DFT results

compound; symmetry; functional; result
YMg2Ru; Cmcm; DFT (r2SCAN); "volume-normalised absorption cross-section of a small spherical particle in water over 400–700 nm 17 μm²/μm³; volume-normalised absorption cross-section of a small spherical particle in water over 700–1350 nm 6.0 μm²/μm³"
Y2Ni4PtAs3; P-4m2, #115; DFT (r2SCAN); density of states at the Fermi energy including spin-orbit interaction 0.66 per eV per atom
BPSe4; I-4; DFT (r2SCAN); elastic stiffness C16 -0.6 GPa
La4MgGa; Pm; DFT (r2SCAN); "Bader volume averaged over La sites 30.8 Å³; Bader volume averaged over Mg sites 28.3 Å³; Bader volume averaged over Ga sites 30.4 Å³"